Simulation summary

r2SCAN with HSE06 band edges gives nickel monosilicide/silicon(110), with interfacial Li (remark: this method failed its lab check) an electron barrier of 0.39 eV and a hole barrier of 0.73 eV.